Calculated properties

We ran GFN1-xTB (tight binding) on WZ gallium(III) arsenide and found that its shear modulus (Hill average) is 29.59 GPa, its Young's modulus (Hill average) is 75.32 GPa and its energy relative to the zinc blende structure is 4.92 meV/atom. In the lab, GaAs (F-43m) shows a shear modulus of 47 GPa (polycrystal, 298 K) and a Young's modulus of 117 GPa. When gallium(III) phosphide (at the lattice parameters of GaAs) is calculated with MACE-MPA-0 (machine-learned potential), the bulk modulus is 42 GPa. When unstrained GaP (F-43m) is measured, the bulk modulus is 88 GPa (293 K).